With TM, we obtain for substitutional P on the N site (P_N) (site 2 of 2) in Hf8Al2C3N3 (P-3m1, No. 164) (substitution level 1/9) a D(E) averaged from about 0.4 eV below to about 0.4 eV above EF of 0.264 states/eV per atom.